[r²SCAN+rVV10] CuIn₂Al₂F₁₅ (P1̄): energy of formation = -3.03 eV/atom
[r2SCAN] La₃Co₄Si₂B₂Br (Amm2): volume = 17.7 Å³/atom